With r²SCAN, we obtain for HfTiP (space group Pnma, orthorhombic) a formation energy of -1.21 eV per atom.
Calculations on YZn6Ga6 (space group Immm, orthorhombic) with r²SCAN yield a formation energy of -0.12 eV per atom.
Calculations on MgPu2O8 (space group C2/m, monoclinic) with r²SCAN yield a formation energy of -2.37 eV per atom.
Calculations on Na2CeCrF8 (space group P-1, triclinic) with r²SCAN+U yield a formation energy of -3.44 eV per atom.
With r²SCAN, we obtain for Mg3NbRh4 (space group I4/mmm, tetragonal) a formation energy of -0.62 eV per atom.
With r²SCAN, we obtain for Ni2Pt6Ga (space group P42/mnm) a formation energy of -0.27 eV per atom.
With r²SCAN+rVV10, we obtain for AlNbBr8 (space group Cmcm, orthorhombic) a formation energy of -1.10 eV per atom.
With r²SCAN, we obtain for Pt2RhGa (space group P4/mmm, tetragonal) a formation energy of -0.42 eV per atom.
With r²SCAN, we obtain for CaMg5Au2 (space group Immm, orthorhombic) a formation energy of -0.44 eV per atom.
With r²SCAN+rVV10, we obtain for C4H5N3O5 (space group Cmc21, orthorhombic) a formation energy of -0.62 eV per atom.
With r²SCAN+rVV10, we obtain for Tl3La3US8 (space group R-3m, rhombohedral) a formation energy of -1.72 eV per atom.
Calculations on Pd7GeAs2 (space group I4/mmm) with r²SCAN yield a formation energy of -0.36 eV per atom.
Calculations on HfRu2RhB (space group P4/mmm, tetragonal) with r²SCAN yield a formation energy of -0.63 eV per atom.
With r²SCAN+rVV10, we obtain for CsRb(SH)2 (space group Pm, monoclinic) a formation energy of -0.92 eV per atom.
Calculations on Li2NpSnSe4 (space group P2/m, monoclinic) with r²SCAN yield a formation energy of -1.25 eV per atom.
Calculations on K2NaSmCl6 (space group P21/c) with r²SCAN+rVV10 yield a formation energy of -2.46 eV per atom.
Calculations on RbK(O2)2 (space group C2/m) with r²SCAN yield a formation energy of -0.94 eV per atom.
Calculations on RbGdCu2P2 (space group P-3m1, trigonal) with r²SCAN yield a formation energy of -0.82 eV per atom.
Calculations on CaCuF4 (space group Pnc2) with r²SCAN yield a formation energy of -2.98 eV per atom.
Calculations on LaNi4P3 (space group P4/mmm) with r²SCAN yield a formation energy of -0.83 eV per atom.
Calculations on La2IrPdAu (space group P4/nmm, tetragonal) with r²SCAN yield a formation energy of -0.80 eV per atom.
Calculations on Nd2NCl2F (space group Ibam, orthorhombic) with r²SCAN yield a formation energy of -2.82 eV per atom.
Calculations on Sr3TiNb4O15 (space group Pc) with r²SCAN yield a formation energy of -3.16 eV per atom.
With r²SCAN+U, we obtain for InAlVF6 (space group P312) a formation energy of -3.09 eV per atom.
Calculations on Fr3AuPo (space group P63/m, hexagonal) with r²SCAN+rVV10 yield a formation energy of -0.73 eV per atom.
Calculations on Ti3NbB4 (space group Amm2) with r²SCAN yield a formation energy of -0.89 eV per atom.
Calculations on CdNiGa4O8 (space group R3m, rhombohedral) with r²SCAN+U yield a formation energy of -1.90 eV per atom.
With r²SCAN, we obtain for Fe3Ir8 (space group C2/m, monoclinic) a formation energy of -0.10 eV per atom.
With r²SCAN, we obtain for YNiGe (space group Imm2, orthorhombic) a formation energy of -0.82 eV per atom.
With r²SCAN, we obtain for KInF3 (space group C2/m) a formation energy of -2.74 eV per atom.
Calculations on Rh2Au3Zn4 (space group P-3m1, trigonal) with r²SCAN yield a formation energy of -0.30 eV per atom.
With r²SCAN, we obtain for CaZr4S8 (space group R-3m) a formation energy of -1.93 eV per atom.